monoclinic CdMn₅Cl₁₂ (space group C2/m, monoclinic); r2SCAN+U+rVV10; electron mass (along b) 1.3 m_e; electron mass (along a) 1.3 m_e
trigonal NiHfTeO₆ (space group P3̄1c, trigonal); r2SCAN+U; electron mass (in the ab plane) 0.45 m_e; electron mass (along c) 0.71 m_e
triclinic CuCo₂(AsO₄)₂ (space group P1̄, triclinic); r2SCAN+U; electron mass (at 9° from [110]) 2.8 m_e; electron mass (at 12° from [1−10]) 11 m_e
rhombohedral Ni₂Fe₃Cr(PO₄)₆ (space group R3, rhombohedral); r2SCAN+U; electron mass (in the ab plane) 30 m_e; electron mass (along c) 12 m_e
monoclinic InNb(PO₄)₂ (space group C2/m, monoclinic); r²SCAN; electron mass (along b) 0.71 m_e; electron mass (along [10−1]) 4.1 m_e; electron mass (along [101]) 5.5 m_e
MgGaCrO4 (space group P4122); r2SCAN+U; electron mass (in the ab plane) 0.65 m_e; electron mass (along c) 0.73 m_e
triclinic C₃₈H₁₈O₁₂S₂ (space group P1̄, triclinic); r2SCAN+rVV10; electron mass (at 16° from [11−1]) 1.8 m_e; electron mass (at 20° from the normal to the ac plane) 5.9 m_e; electron mass (at 19° from a) 18 m_e
tetragonal SrLaScO₄ (space group I4mm, tetragonal); r²SCAN; electron mass (in the ab plane) 0.69 m_e; electron mass (along c) 1.0 m_e
triclinic C₁₃H₁₀Cl₂N₂O (space group P1̄, triclinic); r2SCAN+rVV10; electron mass (at 15° from [101]) 5.1 m_e; electron mass (at 20° from [1−1−1]) 21 m_e; electron mass (at 21° from b) 38 m_e
Rb2Nd2ZrSe6 (space group C2/m); r2SCAN+rVV10; electron mass (along b) 0.41 m_e; electron mass (at 12° from the normal to the bc plane) 0.86 m_e; electron mass (at 12° from c) 1.8 m_e
rhombohedral ZnNiO₂ (space group R3̄m, rhombohedral); r2SCAN+U; electron mass (in the ab plane) 0.27 m_e; electron mass (along c) 0.27 m_e
Sr6Sn2O (space group P21/c); r²SCAN; electron mass (at 2° from the normal to the ab plane) 0.21 m_e; electron mass (at 2° from a) 0.25 m_e; electron mass (along b) 0.29 m_e
monoclinic C₁₀H₁₆ClCuN₄S₂ (space group C2/c, monoclinic); r2SCAN+rVV10; electron mass (at 3° from [10−1]) 1.0 m_e; electron mass (along b) 7.2 m_e; electron mass (at 25° from the normal to the bc plane) 10 m_e
tetragonal CsRbSnF₄ (space group I4mm, tetragonal); r2SCAN+rVV10; electron mass (in the ab plane) 0.64 m_e; electron mass (along c) 0.54 m_e
tetragonal LiEuCu₂F₈ (space group I422, tetragonal); r²SCAN; electron mass (in the ab plane) 48 m_e
tetragonal Cs₃MgBr₅ (space group I4/mcm, tetragonal); r2SCAN+rVV10; electron mass (in the ab plane) 0.37 m_e; electron mass (along c) 0.35 m_e
NaTl2SbCl6 (space group P21/c); r2SCAN+rVV10; electron mass (along b) 0.75 m_e; electron mass (at 7° from the normal to the bc plane) 1.1 m_e; electron mass (at 7° from c) 1.5 m_e
Pb2FePuO8 (space group Cmmm); r²SCAN; electron mass (along c) 0.81 m_e; electron mass (along b) 24 m_e; electron mass (along a) 24 m_e
orthorhombic MgInCl₃ (space group Pnma, orthorhombic); r2SCAN+rVV10; electron mass (along b) 0.21 m_e; electron mass (along a) 0.60 m_e; electron mass (along c) 29 m_e
Na2SeS (space group P-6m2); r²SCAN; electron mass (in the ab plane) 0.62 m_e; electron mass (along c) 0.36 m_e
triclinic C₈H₆ClI (space group P1, triclinic); r2SCAN+rVV10; electron mass (at 2° from [110]) 1.7 m_e; electron mass (at 3° from [1−10]) 5.3 m_e; electron mass (at 4° from the normal to the ab plane) 14 m_e
monoclinic BaAu₂GeSe₂S₂ (space group C2, monoclinic); r2SCAN+rVV10; electron mass (at 4° from c) 0.35 m_e; electron mass (at 4° from the normal to the bc plane) 0.41 m_e; electron mass (along b) 0.45 m_e
orthorhombic LiBaPuTe₃ (space group Cmcm, orthorhombic); r2SCAN+rVV10; electron mass (along c) 16 m_e; electron mass (along a) 20 m_e; electron mass (along b) 37 m_e
orthorhombic FrGeH₃ (space group Pmn2₁, orthorhombic); r2SCAN+rVV10; electron mass (along b) 0.38 m_e; electron mass (along a) 0.90 m_e; electron mass (along c) 1.1 m_e